DFT results

tetragonal TiSnBa2O6 (No. 123), initially P4/mmm by DFT-LDA -> computed band gap 1.70 eV
monoclinic Sn4NF4Cl (No. 8) by rVV10 -> hole mass (harmonic mean over directions) 0.875 m_e
orthorhombic ZnNi4Co2Fe (No. 25) by MACE-MPA-0 (machine-learned potential) -> lowest optical phonon at the zone centre (negative if imaginary) 133.5 cm⁻¹
monoclinic MoSeTe (No. 6), +0.8% biaxial strain parallel to (001) by HSE06@PBE -> computed band gap 1.10 eV
Pt2SnSSe5, 2D form, uniaxially strained in-plane by +1%, normal to a shortest lattice vector by DFT (PBE) (remark: doubtful: the k-points may have missed a band edge, or a crossing of bands) -> electron affinity 4.57 eV
YScO3 (P3m1) by r2SCAN meta-GGA -> mean electron mass 0.96 m_e
monoclinic TaLuO4 (No. 13), +1.5% biaxial strain parallel to (001) by DFT (PBE) -> mean in-plane stress, positive in tension 3.688 GPa
orthorhombic SiGe7 (No. 38), -1% uniaxial strain parallel to [010] by PET-MAD-S 1.6 (machine-learned potential) -> volume 22.4 Å³/atom